[PBEsol+D3(BJ)] S2Sb2Se, ultrathin sheet: electron affinity = 4.36 eV
[PBEsol] BiGeSbTe4, ultrathin sheet: electron affinity = 4.16 eV
[HSE06@PBE] GeSb2Te4, ultrathin sheet, εxx = +2%, other strain components zero, x ∥ shortest lattice vector (remark: doubtful): electron affinity = 4.67 eV
[PBEsol] CrPS4, ultrathin sheet: electron affinity = 5.03 eV
[r2SCAN] ordered SnS0.5Se0.5, ultrathin sheet (remark: doubtful: it relaxed to a cell whose proportions differ from the given one's by over 8%): electron affinity = 3.22 eV
[PBEsol] GeO, sheet: electron affinity = 3.50 eV
[PBEsol] ordered SnSe0.5Te0.5, ultrathin sheet, -1.2% in-plane biaxial strain: electron affinity = 3.58 eV
[HSE06] Se2Zr, ultrathin sheet, lattice parameters set to ZrS2 values: electron affinity = 5.02 eV
[LDA] BiGeScTe4, ultrathin sheet, +0.75% in-plane biaxial strain (remark: doubtful): electron affinity = 5.06 eV
[HSEsol] ordered WSSe0.5Te0.5, ultrathin sheet (remark: doubtful): electron affinity = 4.02 eV
[PBEsol] AgP2BiSe6, sheet (remark: doubtful): electron affinity = 4.27 eV
[PBEsol] Mo2S6W, ultrathin sheet, +4.5% in-plane biaxial strain: electron affinity = 4.85 eV